Calculated properties

O(2×2)/Ru(0001) surface with hcp-site O at 1/4 ML coverage, C atom (in C9H15Pt; bonded to 2 H and C, and to 2 Ru of the surface) of the adsorbed product of the step Pt(MeCp)Me3 → C9H15Pt* + H* (Pt(MeCp)Me3 dissociates at a C-H bond of the ring's methyl), coverage 0.99 per nm² by RPBE ΔSCF on r2SCAN+rVV10 geometries (remark: not checked against measurements; the product may have lower forms) → core-level C 1s binding-energy shift (relative to C bonded to 3 H and C in gaseous Pt(MeCp)Me3, after adding the adsorbate-free surface's work function) -1.73 eV
low-cristobalite SiO2 (101) facet terminated by single silanols at 4.9/nm², C atom (in C4H13N2Sn; bonded to 3 H and N; one of 4 alike) of the adsorbed product of the step O-Sn(NMe2)3* → O-SnH(NMe2)2* + MeN=CH2 (earlier: Sn(NMe2)4 binds at O-H and loses NMe2 as HNMe2), coverage 0.61 per nm² by PBEsol ΔSCF on r2SCAN+rVV10 geometries (remark: not checked against measurements; the product may have lower forms) → shift in C 1s binding energy from that of C bonded to 3 H and N in tetrakis(dimethylamido)tin(IV) vapour 0.62 eV